DFT results

MgSnP, (10-11) film, about 8 Å thick (on the ordered crystal's own axes), with Pb for the outermost Sn / HSE / work function Φ 4.01 eV
ZrAu<sub>2</sub>, (110) film, thickness of about 10 Å, with substitution of the outermost Au by Ag / WC / work function Φ 4.43 eV
tetragonal ScHf<sub>4</sub>N<sub>4</sub> (I4/m), (001) surface, 9.0 Å thick film / MS-B86bl / work function Φ 2.32 eV
HfZrS<sub>2</sub>Se<sub>2</sub>, Bi incorporated on the Zr sublattice (Bi<sub>Zr</sub>) in a sheet, 25% Bi doping / GGA-PBEsol / work function Φ 6.16 eV